First-principles data

CH3CH2CH2 on Si-terminated TaSi2(10-12); rev-vdW-DF2 (remark: this method missed its lab check); E_form using CH4 gas and H2 gas as references: 1.17 eV
uncovered (110) face of molybdenum, C atom (bonded to 2 H and C, and to 3 Mo of the surface) of intact adsorbed C2H4, surface coverage 0.89 nm⁻²; r²SCAN on r²SCAN+rVV10 geometries (remark: at best metastable, as a reacted form is lower); atoms-in-molecules (AIM) charge on C in the ground state: -0.52 e; QTAIM charge of C in the presence of the core hole, including the hole's charge: -1.23 e; Bader electron gain ΔN of the adsorbate in response to core ionization (overestimates the transferred charge): 0.71
bare Co(0001), reaction MoO2Br2 → MoOBr2* + O*, 0.84 nm² cell, gas at 10 Pa; transition-state theory on optB88-vdW//r²SCAN+rVV10 (remark: r2SCAN+rVV10 missed its lab check on sticking probabilities; from a constrained structure, not a true saddle; the adsorbed molecule has a nearly broken bond; with estimated vibrations); lg(k/s⁻¹) for the reaction starting from the adsorbed state, 250 °C: 6.2
amorphous In-Ga-Zn oxide (In:Ga:Zn = 3:1:2), O vacancy holding two H (charge +1; as two H on metals; the missing O was bonded to 2 In, 1 Ga and 1 Zn; nearest metals In at 2.1 Å, In at 2.1 Å, Ga at 2.3 Å, Zn at 2.8 Å and Ga at 3.3 Å); HSE06 on r²SCAN geometries (remark: not checked against measurements; a learned potential made the glass; this form is never the stable one in HSE06); rms width of the whole ESR spectrum from In, Ga and H hyperfine coupling: 18.1 mT; rms width of the whole ESR spectrum from In, Ga and H hyperfine coupling with the dominant nucleus omitted: 7.6 mT; spin participation ratio (as a fraction of a cell of about 170 atoms): 0.035
AlN(10-10), with one NH2 on each top Al and one H on each top N, after adsorbing 6.5 HCl per nm², 0.93 nm² cell; r²SCAN+rVV10 (remark: from a provisional projection); mean ICOHP per H-N bond, added H with 1 N neighbors: -8.50 eV; avg. H-N bond order from ICOBI, added H on 1 N: 0.80
amorphous phase of In-Ga-Zn-O with 2:2:1 cation stoichiometry, In atom (bonded to 5 O; 3.11 Å from the defect) at interstitial H (charge -1; as H on metal; nearest metals Ga at 1.6 Å, In at 2.7 Å, Zn at 2.8 Å, In at 3.1 Å and Ga at 3.5 Å); r2SCAN (remark: not checked against measurements; a learned potential made the glass; usually not the lowest form at this charge; includes a lasting rearrangement of the glass; without the cell's charged background, about 0.2 eV higher per unit of positive charge; with the core hole its sign may differ); In 1s binding energy shift without final-state effects, relative to the In average in the defect-free film: 0.81 eV; initial-state In 1s core-level binding energy shift relative to the same atom in the defect-free structure: 0.89 eV
initially clean NiAl(110) after adsorption of 8.7 Cl atoms per nm², removal of one surface atom as Ni(g), lateral cell area of 0.92 nm²; RPBE//r²SCAN+rVV10 (remark: not checked against measurements; an upper bound); removal energy at the easiest site found, with any ligands taken from the surface: 4.53 eV
electron-impact cracking of Ti(NH2)4 gas to Ti(NH2)3⁺ + NH2 + 2e⁻; CCSD(T)//ωB97X-D3(BJ) (remark: not checked against measurements); thermochemical threshold at 0 K: 10.18 eV
elementary step CH3CHCHC* → CH3CCHC* + H* on the Si-terminated (210) surface of HfSi (cell with b < c < a); harmonic transition-state theory on optB88-vdW//rev-vdW-DF2 (remark: the same calculation in rev-vdW-DF2 missed its lab check on barriers); 200 °C forward rate constant, log10(k/s⁻¹): 2.1; 300 °C forward rate constant, log10(k/s⁻¹): 4.0; 400 °C forward rate constant, log10(k/s⁻¹): 5.3; log10 of the reverse rate constant in s⁻¹ at 300 °C, per site at unit coverages: 4.9
H loss from SiH2OC(CH3)(CHC(CH3)(O))* to give SiHOC(CH3)(CHC(CH3)(O))* + H* on RhSi(011) (MnP-type, Si-terminated, axis convention b < a < c); optB88-vdW//rev-vdW-DF2 (remark: not checked against measurements); ΔE of reaction with adsorbates at infinite separation: -0.20 eV
amorphous SiO2 with 4.1 OH per 100 Å² of surface, tetrakis(dimethylamido)hafnium adsorbed on a full inhibitor layer of butyl(dimethylamino)dimethylsilane (bound by SiMe2(nBu)(NMe2) + H* → SiC6H15* + C2H7N; 2.1 per nm²), less one molecule per cell,, at a gas pressure of 10 Pa, in a 1.45 nm² simulation cell; transition-state theory on rev-vdW-DF2//r²SCAN+rVV10 (remark: not checked against measurements; one patch of a glass that a learned potential made; the slab has a lower form; with estimated vibrations); log10 θ_mol,eq (fractional, non-reactive) at 250 °C: -6.3
one Cl atom on free-standing graphene with a six-atom hole (one ring) whose 6 rim atoms each carry one H, activated complex for permeation; RPBE-D3(0) on r²SCAN+rVV10 geometries (remark: the spin state depends on the k-mesh); net spin magnetic moment μs: 0.00 μ_B
diamond cubic silicon (#227), O–Al complex (O_i–Al_Si), charge 0, spin 1/2, about Cs symmetry, nucleus: O with 1 Si at 1.61 Å and 1 Al at 1.69 Å, part of the defect, 2.86 Å from the atom with the most spin; HSE06 (remark: this charge is never the stable one; probably depends on the cell's size; sensitive to the k-mesh; rough, as it's sensitive to the k-mesh); ¹⁷O Fermi contact term: -21.5 MHz; axial component of the ¹⁷O hyperfine tensor, (A∥ − A_iso)/2: -4.52 MHz
rutile TiO2 codoped with 1 Al_Ti and 1 F_O per 8 f.u., lowest-energy config. found, (110) film, ε_biaxial = 0%, SG Cm; HSE06 on r²SCAN+rVV10 geometries (remark: not checked against measurements); theoretical Eg: 3.65 eV
HZO (#2), substitutional Cu on the Zr site (Cu_Zr), chemically ordered alloy; HSE06 (remark: less sure for a partly filled d or f shell; a charge may not be stable; the carriers may be the host's own; the host's gap may be too narrow; this method missed its lab check); (3+/2+) charge transition level above the VBM: 0.62 eV; (3+/2+) charge transition level below the CBM: 4.83 eV
the gas-phase dissociative ionization e⁻ + GaCl(AsH3) → Ga(AsH3)⁺ + Cl + 2 e⁻; ωB97M-V//ωB97X-D3(BJ) (remark: not checked against measurements); thermochemical threshold at 0 K: 10.10 eV